Calculated properties

Q: What does r2SCAN+U give for NiPdTeO6 in No. 102?
A: The site-averaged Ni spin moment (incl. induced contributions) is 2 μB.

Q: What does r²SCAN give for Fe2Al3Si in No. 227 (remark: With all its spins parallel, the crystal lies 39 meV per spin above this order in r2SCAN, which is far less than in the model. So its spins don't follow the model, and none of these values can be relied on)?
A: The site-averaged Fe spin moment (incl. induced contributions) is 0.98 μB.

Task: estimate the r2SCAN+U result for Na2Mn(AsO4)(CO3) in No. 11.
Answer: site-averaged Mn spin moment (incl. induced contributions) 4 μB

Q: What does r2SCAN+rVV10 give for Cu2TcI6 in R-3?
A: The site-averaged Tc spin moment (incl. induced contributions) is 3 μB.

Task: estimate the r²SCAN result for TiNiGa in No. 194.
Answer: site-averaged Ti spin moment (incl. induced contributions) 0.53 μB

Q: What does r2SCAN+U give for ordered Ba0.5Sr0.5CoO3 in No. 187?
A: The site-averaged Co spin moment (incl. induced contributions) is 1 μB.

Task: estimate the r2SCAN+U+rVV10 result for MoF4 in No. 136.
Answer: site-averaged Mo spin moment (incl. induced contributions) 2 μB

Task: estimate the r²SCAN result for Co2MnS4 in Fd-3m.
Answer: site-averaged Mn spin moment (incl. induced contributions) 4.87 μB

Task: estimate the r2SCAN+U result for Cs2MnSn3O8 in No. 160.
Answer: site-averaged Mn spin moment (incl. induced contributions) 5 μB

Q: What does r2SCAN+U give for Ca4CoO6 in No. 167?
A: The site-averaged Co spin moment (incl. induced contributions) is 1 μB.

Task: estimate the r2SCAN+U result for Cs2K4Cu2O5 in No. 5.
Answer: site-averaged Cu spin moment (incl. induced contributions) 1 μB

Task: estimate the r2SCAN+rVV10 result for C14H16CuN2O6 in No. 14.
Answer: site-averaged Cu spin moment (incl. induced contributions) 1 μB